First-principles data

At the DFT-PBEsol level, HgCaBaP2 [No. 36] shows a hole mass (harmonic mean over directions) of 0.231 m_e.

At the DFT-PBEsol level, Co2Pt3Mo3 [No. 25] shows a net magnetic moment of 0.36 μB per atom.

At the DFT (LDA) level, OsS2I12 [No. 12] shows a calculated band gap of 0.00 eV.

According to PET-OMat-S+D3(BJ) (machine-learned potential), Pb5ZnSTe5 [P3m1] (remark: without LO-TO splitting) has a highest zone-center phonon frequency of 218 cm⁻¹.